First-principles data

1. zircon-type ZrSiO4, Be(Zr): hybrid DFT (HSE06) distance between Be and its nearest neighbor O in the +3 charge state 1.55 Å, off-center displacement of Be (charge state +3) 1.19 Å, distance between Be and its nearest neighbor O in the +2 charge state 1.56 Å, off-center displacement of Be (charge state +2) 1.15 Å, distance between Be and its nearest neighbor O in the 0 charge state 1.55 Å, off-center displacement of Be (charge state 0) 1.22 Å
2. B-Nb2O5 (space group C2/c, monoclinic), Be(Nb): hybrid DFT (HSE06) (remark: this charge state isn't settled) distance between Be and its nearest neighbor O in the 0 charge state 1.59 Å, off-center displacement of Be (charge state 0) 0.95 Å, distance between Be and its nearest neighbor O in the -3 charge state 1.52 Å, off-center displacement of Be (charge state -3) 0.97 Å
3. rhombohedral TiBaO3 (space group R3m, rhombohedral), Be(Ti): DD-RSH-CAM (remark: this charge state isn't settled) distance between Be and its nearest neighbor O in the +2 charge state 1.63 Å, off-center displacement of Be (charge state +2) 0.72 Å, distance between Be and its nearest neighbor O in the +1 charge state 1.64 Å, off-center displacement of Be (charge state +1) 0.71 Å, distance between Be and its nearest neighbor O in the -2 charge state 1.59 Å, off-center displacement of Be (charge state -2) 0.84 Å
4. ordered Hf0.5Zr0.5O2 (space group Cmmm, orthorhombic), Be(Hf): hybrid DFT (HSE06) (remark: this charge state isn't settled) distance between Be and its nearest neighbor O in the +2 charge state 1.58 Å, off-center displacement of Be (charge state +2) 0.84 Å, distance between Be and its nearest neighbor O in the +1 charge state 1.57 Å, off-center displacement of Be (charge state +1) 1.19 Å, distance between Be and its nearest neighbor O in the -2 charge state 1.59 Å, off-center displacement of Be (charge state -2) 1.07 Å